DFT results

An O atom (bonded to 3 In and 1 Ga; 2.74 Å from the defect) at interstitial H (charge +1; as a hydroxyl; nearest metals Ga at 2.3 Å, In at 2.5 Å, In at 2.8 Å, In at 3.1 Å and Zn at 3.2 Å) in amorphous InGaZnO4 (cooled at 3 K/ps) was studied in HSE06 on r2SCAN geometries (remark: such values missed their lab check; a learned potential made the glass), where its ¹⁷O quadrupole coupling constant (C_Q) equals -1.83 MHz.